Calculated properties

When the reaction 11 Al(C2H5)3(g) + RuF5(g) → RuAl6(s) + 5 Al(C2H5)2F(g) + 23/2 C2H4(g) + 23/2 C2H6(g) is calculated with r2SCAN+rVV10//rev-vdW-DF2 (remark: this method missed its lab check, putting depositions too far uphill), the ZPE-uncorrected reaction energy (electronic energies only) is -11.69 eV, the Gibbs reaction energy at 200 °C, all gases at 1 bar each is -21.68 eV, the Gibbs reaction energy at 300 °C, all gases at 1 bar each is -23.65 eV and the Gibbs reaction energy at 400 °C, all gases at 1 bar each is -25.55 eV.
When the reaction Rh(acac)(cod)(g) + 11 NH3(g) → Rh(s) + 11 HCN(g) + 2 CO(g) + 41/2 H2(g) (acac: acetylacetonate, cod: 1,5-cyclooctadiene) is calculated with r2SCAN+rVV10//rev-vdW-DF2 (remark: this method missed its lab check, putting depositions too far uphill), the ZPE-uncorrected reaction energy (electronic energies only) is 30.43 eV, the Gibbs reaction energy at 200 °C, all gases at 1 bar each is 11.46 eV, the Gibbs reaction energy at 300 °C, all gases at 1 bar each is 8.52 eV and the Gibbs reaction energy at 400 °C, all gases at 1 bar each is 5.53 eV.
We ran optB88-vdW//rev-vdW-DF2 on the reaction RhCp(CO)2(g) → Rh(s) + 19/4 C(s) + CO2(g) + 5/4 CH4(g) (remark: this method missed its lab check, putting depositions too far uphill) and found that its ZPE-uncorrected reaction energy (electronic energies only) is -3.52 eV, its Gibbs reaction energy at 200 °C, all gases at 1 bar each is -3.95 eV, its Gibbs reaction energy at 300 °C, all gases at 1 bar each is -4.04 eV and its Gibbs reaction energy at 400 °C, all gases at 1 bar each is -4.11 eV.
We ran optB88-vdW//rev-vdW-DF2 on the reaction Ni(Me-amd)2(g) + 2 Al(C2H5)3(g) → Ni(s) + 2 Al(Me-amd)(C2H5)2(g) + C2H4(g) + C2H6(g) (Me-amd: N,N'-dimethylacetamidinate) (remark: this method missed its lab check, putting depositions too far uphill) and found that its ZPE-uncorrected reaction energy (electronic energies only) is -3.95 eV, its Gibbs reaction energy at 200 °C, all gases at 1 bar each is -4.49 eV, its Gibbs reaction energy at 300 °C, all gases at 1 bar each is -4.60 eV and its Gibbs reaction energy at 400 °C, all gases at 1 bar each is -4.71 eV.
We ran r2SCAN+rVV10//rev-vdW-DF2 on the reaction 4/9 CoAl(s) + AlH(CH3)2(g) → 2/9 Co2Al5(s) + 1/12 Al4C3(s) + 7/4 CH4(g) (remark: this method missed its lab check, putting depositions too far uphill) and found that its ZPE-uncorrected reaction energy (electronic energies only) is -1.96 eV, its Gibbs reaction energy at 200 °C, all gases at 1 bar each is -1.96 eV, its Gibbs reaction energy at 300 °C, all gases at 1 bar each is -1.98 eV and its Gibbs reaction energy at 400 °C, all gases at 1 bar each is -2.00 eV.
When the reaction 3 RhCp(CO)2(g) + 4 SiH3CH3(g) → Rh3Si4(s) + 19/5 CpH(g) + 6 CO(g) + 81/10 H2(g) is calculated with optB88-vdW//rev-vdW-DF2 (remark: this method missed its lab check, putting depositions too far uphill), the ZPE-uncorrected reaction energy (electronic energies only) is 2.58 eV, the Gibbs reaction energy at 200 °C, all gases at 1 bar each is -4.49 eV, the Gibbs reaction energy at 300 °C, all gases at 1 bar each is -5.75 eV and the Gibbs reaction energy at 400 °C, all gases at 1 bar each is -7.03 eV.
When the reaction Ir(cod)Cp(g) → Ir(s) + 35/4 C(s) + 17/4 CH4(g) (cod: 1,5-cyclooctadiene) is calculated with r2SCAN+rVV10//rev-vdW-DF2 (remark: this method missed its lab check, putting depositions too far uphill), the ZPE-uncorrected reaction energy (electronic energies only) is -5.90 eV, the Gibbs reaction energy at 200 °C, all gases at 1 bar each is -8.21 eV, the Gibbs reaction energy at 300 °C, all gases at 1 bar each is -8.64 eV and the Gibbs reaction energy at 400 °C, all gases at 1 bar each is -9.05 eV.
When the reaction MoOCl4(g) + 2 HCHO(g) → Mo(s) + CO2(g) + CO(g) + 4 HCl(g) is calculated with r2SCAN+rVV10//rev-vdW-DF2 (remark: this method missed its lab check, putting depositions too far uphill), the ZPE-uncorrected reaction energy (electronic energies only) is 0.86 eV, the Gibbs reaction energy at 200 °C, all gases at 1 bar each is -1.24 eV, the Gibbs reaction energy at 300 °C, all gases at 1 bar each is -1.62 eV and the Gibbs reaction energy at 400 °C, all gases at 1 bar each is -2.00 eV.
We ran RPBE//rev-vdW-DF2 on the reaction Ru(C6H6)(tmm)(g) + 11/2 O2(g) → Ru(s) + C6H6(g) + 4 CO2(g) + 3 H2O(g) (tmm: trimethylenemethane) (remark: this method missed its lab check, putting depositions too far uphill) and found that its ZPE-uncorrected reaction energy (electronic energies only) is -24.29 eV, its Gibbs reaction energy at 200 °C, all gases at 1 bar each is -25.05 eV, its Gibbs reaction energy at 300 °C, all gases at 1 bar each is -25.24 eV and its Gibbs reaction energy at 400 °C, all gases at 1 bar each is -25.43 eV.
When the reaction Co(iPr-dad)2(g) + Si2H6(g) → CoSi2(s) + 8/3 CH3CCH(g) + 2 CH3CN(g) + C2H4(g) + 2 HCN(g) + 23/3 H2(g) (iPr-dad: 1,4-diisopropyl-1,4-diazabutadiene) is calculated with RPBE//rev-vdW-DF2 (remark: this method missed its lab check, putting depositions too far uphill), the ZPE-uncorrected reaction energy (electronic energies only) is 8.06 eV, the Gibbs reaction energy at 200 °C, all gases at 1 bar each is -3.01 eV, the Gibbs reaction energy at 300 °C, all gases at 1 bar each is -4.95 eV and the Gibbs reaction energy at 400 °C, all gases at 1 bar each is -6.89 eV.
When the reaction 0.7234 W(s) + O2(g) → 0.04255 W17O47(s) is calculated with rev-vdW-DF2 (remark: not checked against measurements), the ZPE-uncorrected reaction energy (electronic energies only) is -6.19 eV, the Gibbs reaction energy at 200 °C, all gases at 1 bar each is -5.28 eV, the Gibbs reaction energy at 300 °C, all gases at 1 bar each is -5.10 eV and the Gibbs reaction energy at 400 °C, all gases at 1 bar each is -4.92 eV.
We ran optB88-vdW//rev-vdW-DF2 on the reaction IrF6(gas) + 8 Al(CH3)2Cl(gas) ⟶ IrAl(solid) + 4 Al(CH3)Cl2(gas) + 3 Al(CH3)F2(gas) + 9 CH3(gas) (remark: this method missed its lab check, putting depositions too far uphill) and found that its ZPE-uncorrected reaction energy (electronic energies only) is 0.63 eV, its Gibbs reaction energy at 200 °C, all gases at 1 bar each is -4.64 eV, its Gibbs reaction energy at 300 °C, all gases at 1 bar each is -5.57 eV and its Gibbs reaction energy at 400 °C, all gases at 1 bar each is -6.50 eV.